Calculated properties

gaseous Ru(dmbd), name: (2,3-dimethylbutadiene)ruthenium; binary-encounter-Bethe (BEB) theory on Hartree-Fock orbitals with an ωB97M-V threshold (remark: not checked against measurements; Hartree-Fock's electronic state may differ from DFT's); electron-impact ionization rate coefficient (Maxwellian electrons, kT = 2 eV) 2.9e-15 m³/s; electron-impact ionization rate coefficient (Maxwellian electrons, kT = 3 eV) 1.3e-14 m³/s; electron-impact ionization rate coefficient (Maxwellian electrons, kT = 5 eV) 5.3e-14 m³/s; electron-impact ionization rate coefficient (Maxwellian electrons, kT = 10 eV) 2.1e-13 m³/s
gaseous Hhfac, name: hexafluoroacetylacetone (enol); binary-encounter-Bethe (BEB) theory on Hartree-Fock orbitals with an ωB97M-V threshold (remark: not checked against measurements); electron-impact ionization rate coefficient (Maxwellian electrons, kT = 2 eV) 8.5e-17 m³/s; electron-impact ionization rate coefficient (Maxwellian electrons, kT = 3 eV) 8.5e-16 m³/s; electron-impact ionization rate coefficient (Maxwellian electrons, kT = 5 eV) 7.6e-15 m³/s; electron-impact ionization rate coefficient (Maxwellian electrons, kT = 10 eV) 5.8e-14 m³/s